Q: What does G0W0 from HSE06 with spin-orbit coupling give for SC16 GaAs [Pa-3, #205]?
A: The signed inversion gap at the G0W0 level (negative when bands are inverted) is -0.02 eV, the G₀W₀ margin of the topological class is 0.02 eV and the lasting inversion energy E<sub>inv</sub> at the G_0W_0 level is -0.02 eV.

Q: What does r2SCAN give for KBa<sub>5</sub>Ni<sub>6</sub>O<sub>18</sub> (potassium barium nickel oxide) [P-62m, #189] (remark: the magnetic order is undecided)?
A: The largest atomic magnetic moment is 0.07 μ_B, the μ_0M_s is 0.03 T, the Fermi-level spin polarization magnitude is 69 % and the E(lowest non-FM order) − E(FM) is 2 meV per magnetic atom.

Task: estimate the a test of r2SCAN's magnetic order (no splitting calculated) result for Mn<sub>2</sub>ZrO<sub>6</sub> (manganese zirconium oxide) [P4<sub>2</sub>/mnm, #136] (remark: not an altermagnet).
Answer: mean AM spin splitting at the HSE06 level 0.000 eV

Task: estimate the r2SCAN+U result for a (210) slab of RbFeO<sub>2</sub> (rubidium iron oxide) [Pna2<sub>1</sub>, #33].
Answer: specific surface energy 0.89 J m⁻²

Q: What does r2SCAN give for Mn<sub>2</sub>Co intermetallic [I4/mmm, #139]?
A: The incompressibility is 122 GPa.

Task: estimate the r2SCAN+rVV10 result for Na15Sn4IO18F2 [P2].
Answer: mass per unit volume 4.36 g/cc, signed distance to the hull of all other phases (positive above) 44 meV per atom and atomisation energy per atom 4.03 eV atom⁻¹

Q: What does r2SCAN+rVV10 give for Cs<sub>2</sub>SbH [I4mm, #107]?
A: The magnetic moment is 0.00 Bohr magnetons per atom.

Q: What does r2SCAN give for In4C4PH12ClF12 [R3m]?
A: The V/N is 11.0 Å³ per atom.

Task: estimate the r2SCAN+U result for Co<sub>3</sub>(AsO<sub>4</sub>)<sub>2</sub> [P-1, #2].
Answer: shear modulus 32 GPa and Young's modulus E 84 GPa

Q: What does r2SCAN+U give for Li<sub>4</sub>Mn<sub>3</sub>Sn<sub>2</sub>O<sub>9</sub> (lithium manganese tin oxide) [P6<sub>3</sub>cm, #185]?
A: The largest atomic magnetic moment is 3.93 μ_B, the μ_0M_s is 0.00 T and the E(lowest non-FM order) − E(FM) is -185 meV per magnetic atom.

Q: What does r2SCAN give for Nb<sub>3</sub>AlC (niobium aluminum carbide) [Cmcm, #63]?
A: The mass per unit volume is 7.01 g/cc, the signed distance to the hull of all other phases (positive above) is 5 meV per atom, the atomisation energy per atom is 6.62 eV atom⁻¹ and the DOS at the Fermi level is 0.41 per eV per atom.

Q: What does r2SCAN give for β-Lu<sub>2</sub>Si<sub>2</sub>O<sub>7</sub>?
A: The formation enthalpy is -3.48 eV atom⁻¹.